r²SCAN predicts that C-segregated Cu(111)/wz-AlN(000-1) coincidence interface, N-terminated (areal solute density 1/0.72 nm⁻², commensurate 13:9 surface cells, θ = 13.9°, ε(AlN) = -2.2%, -2.2%) (remark: not checked against measurements; an idealized interface, with no sites tried inside the AlN) has a segregation energy from an interstitial site in bulk Cu (negative if bound) (most stable site) of -0.58 eV.

scalar-relativistic r²SCAN predicts that a two-atom system of uncharged Co and Hf in free space (lowest-lying state found, measured from the free-atom dissociation limit) (remark: not checked against measurements; r2SCAN's free Co atom has a configuration that isn't the lowest in CCSD(T); lacks spin-orbit coupling, which matters here) has an interaction energy (1.6 Å apart) of 0.335 eV, an interaction energy (1.8 Å apart) of -2.523 eV and an interaction energy (2 Å apart) of -2.868 eV.

RPBE//r²SCAN+rVV10 predicts that the etch step (*Si)2(*SiF)SiF + HF(g) → (*Si)2SiF2 + *SiHF (HF breaking the Si-Si dimer bond) on (2×1)-reconstructed Si(100) carrying one F on every dimer atom (1.18 nm² slab cell) (remark: r2SCAN+rVV10 missed its lab check on barriers) has an activation barrier (from the adsorbed state) of 1.43 eV, a transition-state energy (relative to the separated reactants) of 1.50 eV, a reverse barrier of 2.40 eV and an overall barrier (largest rise from any state to a later one) of 1.50 eV.

r²SCAN + transition-state theory predicts that vacant O site in amorphous In–Zn oxide (In:Zn = 1:2) (156-atom cell, configuration 3) (remark: a learned potential made the glass; not checked against measurements) has an activation energy of the defect's diffusivity (charge +2, 100 to 400 °C) of 1.32 eV and a log10 of the diffusivity's Arrhenius prefactor in cm²/s (charge +2, 100 to 400 °C) of -1.7.

r²SCAN on r²SCAN+rVV10 geometries predicts that reacted BCl3 (split into BCl (on O) and 2 × Cl (on Zn)) on hydroxylated wurtzite ZnO(0001) with a bridging OH density of 5.6 × 10¹⁴ cm⁻² (areal coverage of 0.92 per square nanometer) (remark: the slab has an unscreened polarization field; other products may be lower) has a shift of the vacuum level by the adsorbate (relative to the adsorbate-free surface) of 1.97 eV.

r²SCAN+rVV10//rev-vdW-DF2 predicts that SiHCl* → SiCl* + H* on W(110) (remark: the same calculation in rev-vdW-DF2 missed its lab check) has an activation barrier from the adsorbed reactant of 0.02 eV.

r²SCAN on r²SCAN+rVV10 geometries predicts that a surface Ga atom (bonded to 4 N; 2.6 Å below the surface's top heavy atom; one of 6 alike) of GaN(10-10) with one OH on each surface Ga atom and one H on each surface N atom has a Bader charge of Ga (ground state) of 1.63 e and a Bader charge of Ga (with the core hole, counting its charge) of 1.97 e.

PBEsol on HSE06 geometries gives a F substitutional on O (F_O) in hafnon (hafnium orthosilicate) (charge 0, spin 1/2, about Cs symmetry, nucleus: Si with 4 O at 1.64 to 1.66 Å and 1 Si at 2.66 Å, 2.66 Å from the atom with the most spin) (remark: this charge is never the stable one) a net spin on the atom (in its Voronoi cell) of 0.094 electrons.

ωB97M(2) with measured sublimation enthalpies predicts that the reaction IrCp(CO)2(g) + 29/2 H2O2(g) → Ir(s) + 7 CO2(g) + 17 H2O(g) (remark: the same calculation in ωB97M-V missed its lab check) has a reaction enthalpy at 298 K of -48.45 eV.

transition-state theory on rev-vdW-DF2//r²SCAN+rVV10 gives the reaction N-H* + Ru(EtCp)(dmpd) → N-Ru(EtCp)* + Hdmpd (Ru(EtCp)(dmpd) = (2,4-dimethylpentadienyl)(ethylcyclopentadienyl)ruthenium) at a full inhibitor layer of butanal (bound by butanal → C4H8O*; 0.9 per nm²) on non-crystalline Si3N4 with 4.3 surface NH2 and 4.3 surface NH per square nanometer (A = 1.16 nm², P = 10 Pa) (remark: not checked against measurements; crowded by its periodic images; from a constrained structure, not a true saddle; its edge-sharing tetrahedra may be unusually reactive; one patch of a glass that a learned potential made; the slab has a lower form; with estimated vibrations) a log10 of the net rate per site in s⁻¹, ignoring competing reactions (150 °C) of -8.4, a log10 of the net rate per site in s⁻¹, ignoring competing reactions (250 °C) of -6.9 and a log10 of the net rate per site in s⁻¹, ignoring competing reactions (350 °C) of -5.9.

rev-vdW-DF2 gives the sublimation Ta4F20(s) → Ta4F20(g) (molecular crystal, space group C2/m, 1 formula unit per primitive cell) (remark: this method missed its lab check on differences between like compounds; probably too high, as the crystal has no thermal expansion or disorder; a very soft mode may overstate the entropy and pressure) a sublimation entropy at 298 K and 1 bar of 302 J/(mol K).

PBEsol on r²SCAN+rVV10 geometries gives Hf-doped SrTiO3 perovskite (1 Hf replacing Ti per 4 f.u.) ((111) film clamped to the lattice of SrRuO3, space group P1, pseudocubic axes a ≤ b ≤ c) (remark: not checked against measurements; for one orientation of the dopants) a mean Born effective charge of Ti along a of 6.84 e, a mean Born effective charge of Ti along b of 6.83 e, a mean Born effective charge of Ti along c of 6.45 e, a mean Born effective charge of O along a of -3.08 e, a mean Born effective charge of O along b of -3.08 e and a mean Born effective charge of O along c of -3.02 e.

ωB97M-V/C-PCM//B3LYP-D4 predicts that the aqueous cleavage of the Si-O bond of Si(OSiH3)2(NH2)-OSiH3 (a cluster model of silicon oxynitride) by HF (3 further explicit waters, etchant at 1 mol/L, associative path) (remark: this method missed its lab check) has a Gibbs energy of the reactant complex relative to the separated reactants (25 °C) of 31.1 kJ/mol, a Gibbs energy of the first transition state relative to the separated reactants (Si-F forms, 25 °C) of 35.9 kJ/mol, a Gibbs energy of the first intermediate relative to the separated reactants (adduct, 25 °C) of -16.7 kJ/mol, a Gibbs energy of the second transition state relative to the separated reactants (Si-O forms, 25 °C) of -0.9 kJ/mol, a Gibbs energy of the second intermediate relative to the separated reactants (adduct, 25 °C) of -12.7 kJ/mol and a Gibbs energy of the third transition state relative to the separated reactants (3 H transfers, 25 °C) of 22.7 kJ/mol.

HSE06 ΔSCF on r²SCAN geometries predicts that an O atom (of a hydroxyl; neighbours Zn at 2.00 Å (which has 4 O), In at 2.14 Å (5 O), In at 2.15 Å (5 O); H at 0.980 Å; 0.98 Å from the defect) at an O vacancy holding two H (charge +2; as one H on metal and a hydroxyl; the missing O was bonded to 1 In and 3 Zn; nearest metals Zn at 1.7 Å, Zn at 2.2 Å, Zn at 2.2 Å, In at 2.5 Å and Zn at 3.0 Å) in amorphous oxide with a metal composition of In:Ga:Zn = 2:1:3 (remark: a learned potential made the glass; without the cell's charged background, about 0.2 eV higher per unit of positive charge) has a core-level O 1s binding-energy shift (relative to its element's mean in the defect-free film) of 2.03 eV.

PBE0-D3(BJ)//ωB97X-D3(BJ) predicts that the gas-phase dissociative ionization e⁻ + Ti(C5Me5)(OMe)2 → Ti(OMe)2 + C5Me5⁺ + 2 e⁻ (remark: not checked against measurements) has a thermochemical threshold energy at 0 K of 10.51 eV.

BEEF-vdW on rev-vdW-DF2 geometries predicts that an ordered monolayer of the alcohol C12H26O (R-OH → RO* + H*, R = dodecyl, H* on a surface anion) on clean (001) surface of monoclinic WO3 (1.84 molecules per square nanometre, with 1 in the computational cell) (remark: not checked against measurements; protons moved, so the layer isn't quite the equation's product) has a reaction energy per molecule (from the uncoated surface and the gas, negative if favourable) of -1.49 eV.

GGA-PBEsol gives interstitial H (H_i) diffusion in monoclinic IGZO (InGaZnO4) (P2/m, monoclinic) (with its cations ordered, path: the lowest for long-range travel along one line, charge +1) (remark: a rival form or path lies close; not checked against measurements) a lowest principal value of the saddle's elastic dipole less the ground state's orientation average (positive if it expands the crystal) of -5.1 eV, a middle principal value of the saddle's elastic dipole less the ground state's orientation average (positive if it expands the crystal) of -1.4 eV and a highest principal value of the saddle's elastic dipole less the ground state's orientation average (positive if it expands the crystal) of 4.4 eV.

RPBE//r²SCAN+rVV10 predicts that the etch step *MoCl4 + *Cl → MoCl5(g) (the Mo is an adatom, and takes Cl from the terrace) on (110) surface of molybdenum carrying 0.9 Cl per nm² on the terrace (1.12 nm² slab cell) (remark: not checked against measurements; the open-shell product is less sure) has a reaction energy (to the separated products) of 5.31 eV.

r²SCAN+rVV10//rev-vdW-DF2 predicts that C5H5 adsorbed on Ru(10-15) (slab cell with a surface area of 1.35 nm²) (remark: not checked against measurements; a forced packing, past saturation) has a mean formation energy per adsorbate (5.2 per nm², against CH4(g) and H2(g)) of 5.56 eV.

RPBE predicts that N at the asymmetric 35.4° grain boundary (1 -4 1)/(-11 -4 5) (Σ27) in L12 Al3Sc (putative ground state, 1.88 solutes/nm²) (remark: not checked against measurements; the solute changed the boundary's structure; a lower structure may exist) has a segregation energy from its most stable site in bulk Al3Sc (negative if bound) (mean per solute atom) of -1.18 eV.

r²SCAN+rVV10//rev-vdW-DF2 gives CH3 adsorbate on the silicon-terminated (111) face of TiSi2 in the C54 structure (remark: the same calculation in rev-vdW-DF2 missed its lab check on binding energies) a harmonic free energy of adsorption at 10 Pa (200 °C) of -0.83 eV, a harmonic free energy of adsorption at 10 Pa (300 °C) of -0.59 eV and a harmonic free energy of adsorption at 10 Pa (400 °C) of -0.35 eV.

LAK on r²SCAN geometries predicts that a Ga atom (bonded to 5 O; 3.71 Å from the defect) at an O vacancy (charge +2; the missing O was bonded to 3 In; nearest metals In at 2.2 Å, In at 2.2 Å, In at 2.7 Å, In at 3.4 Å and In at 3.6 Å) in amorphous In-Ga-Zn oxide (In:Ga:Zn = 3:1:1) (remark: such values missed their lab check; a learned potential made the glass; includes a lasting rearrangement of the glass) has a quadrupole coupling C_Q of ⁷¹Ga of -17.8 MHz.

ωB97M-V//ωB97X-D3(BJ) gives gaseous GeMe3I (name: iodotrimethylgermane) (remark: not checked against measurements; spin-contaminated; probably a little low, as the bonds to iodine come out too short) an anion vertical detachment energy (the anion is in loosely held pieces) of 3.32 eV.

ωB97X-D3(BJ) predicts that gaseous Sr(C5Me5)2⁺ (doublet, cation of: bis(pentamethylcyclopentadienyl)strontium) has a zero-point energy of 12.047 eV.